| formula | space group | system | functional | remark | result |
|---|---|---|---|---|---|
| Si₂N₂O | Cmc2₁ | Sb interstitial migration, path: the lowest for long-range travel along one line, charge -1 | DFT-HSE06 | not checked against measurements | migration energy barrier 0.76 eV |
| diffusion of the Ru vacancy along the coincidence interface of RuAl(110) with O-terminated α-quartz SiO2(0001) | - | near-coincidence 10:6 cell, rotated through 0°, SiO₂ layer under 1.1% and -1% in-plane strain | DFT-r2SCAN | this method missed its lab check; an idealized interface; the host has moments that may be an artifact; not relaxed in its magnetic state; may depend on the cell's width; the interface was relaxed in a higher electronic state | energy barrier to migration along [11̄0] 2.69 eV; migration barrier along the easiest direction, referenced to bulk 0.59 eV; migration barrier in the easiest direction minus the bulk's, plus the segregation energy -2.08 eV |
| TiB2 | P6/mmm | Li migration by the interstitial mechanism | RPBE on r2SCAN geometries | not checked against measurements | activation energy for migration within the (001) plane 0.35 eV; migration energy for three-dimensional diffusion 1.72 eV |
| TiSi₂ | Cmcm | Be interstitial migration, lattice constants a < c < b | RPBE on r2SCAN geometries | not checked against measurements | activation energy for migration in the [001] direction 2.18 eV; activation energy for migration within the (010) plane 2.27 eV; migration energy for three-dimensional diffusion 2.57 eV; solution energy at the highest saddle point, relative to bulk Be 3.75 eV |
| RhAl | Pm3̄m | Pd diffusion by exchange with a vacancy, on the Rh sublattice, in a pair with one Rh vacancy | PBEsol on r2SCAN geometries | not checked against measurements; an upper bound; activation energies built on it missed their lab check | migration energy for three-dimensional diffusion 3.51 eV; E_saddle,max (solute hops) − E_min (solute–vacancy pair) 2.82 eV |
| diffusion of the pair of substitutional Ag and a vacancy on Ru sites along the Σ3 (111)[11̄0] symmetric tilt grain boundary in CsCl-type RuAl | - | - | RPBE | not checked against measurements | energy barrier to migration along [11̄0] 3.03 eV; energy barrier to migration along [112̄] 3.03 eV; migration barrier along the easiest direction, referenced to bulk 0.94 eV; migration barrier in the easiest direction minus the bulk's, plus the segregation energy -0.23 eV |
| diffusion of the N vacancy along the Σ3 (111)[1-10] symmetric tilt grain boundary in rock-salt TiN | - | - | DFT-PBEsol | not checked against measurements | energy barrier to migration along [11̄0] 3.21 eV; energy barrier to migration along [112̄] 3.21 eV; migration barrier along the easiest direction, referenced to bulk -0.50 eV; migration barrier in the easiest direction minus the bulk's, plus the segregation energy -0.55 eV |
| IrAl | Pm3̄m | Pt diffusion by exchange with a vacancy, on the Al sublattice, in a pair with one Al vacancy | PBEsol on r2SCAN geometries | not checked against measurements; an upper bound; activation energies built on it missed their lab check | migration energy for three-dimensional diffusion 2.59 eV; E_saddle,max (solute hops) − E_min (solute–vacancy pair) 1.26 eV |
| Ag | Fm3̄m | Sb diffusion by exchange with a vacancy, on the Ag sublattice, in a pair with one Ag vacancy | DFT-r2SCAN | not checked against measurements | migration energy for three-dimensional diffusion 0.65 eV; E_saddle,max (solute hops) − E_min (solute–vacancy pair) 0.53 eV; impurity–vacancy binding energy (positive if attractive) 0.21 eV |
| diffusion of the interstitial H along the coincidence interface of RuAl(110) with Ta-terminated WC-type TaN(0001) | - | near-coincidence 6:10 cell, rotated through 24.7°, TaN layer under 1.6% and -0.5% in-plane strain | DFT-PBEsol | the same calculation in r2SCAN missed its lab check; an idealized interface | energy barrier to migration along [001] 0.53 eV; energy barrier to migration along [11̄0] 0.53 eV; migration barrier along the easiest direction, referenced to bulk 0.35 eV; migration barrier in the easiest direction minus the bulk's, plus the segregation energy -0.07 eV |
| TiAlN₂ | I4₁/amd | Ir interstitial migration, atomically ordered alloy | DFT-r2SCAN | not checked against measurements | activation energy for migration in the [100] direction 2.15 eV; migration energy for three-dimensional diffusion 2.39 eV; solution energy at the highest saddle point, relative to bulk Ir 11.55 eV |
| HfC | Fm-3m | Li migration by the interstitial mechanism | PBEsol on r2SCAN geometries | not checked against measurements | migration energy for three-dimensional diffusion 1.61 eV; solution energy at the highest saddle point, relative to bulk Li 5.24 eV |
| Ti5Si3 | P63/mcm | Cr migration by the interstitial mechanism | RPBE on r2SCAN geometries | not checked against measurements; too small to resolve in some methods | activation energy for migration in the [001] direction 0.12 eV; migration energy for three-dimensional diffusion 1.94 eV |
| VN | P-6m2 | Pt migration by the vacancy mechanism, on N's site, paired with a vacancy of N | DFT-r2SCAN | not checked against measurements; an upper bound; activation energies built on it missed their lab check | migration energy for three-dimensional diffusion 3.87 eV; E_saddle,max (solute hops) − E_min (solute–vacancy pair) 1.34 eV |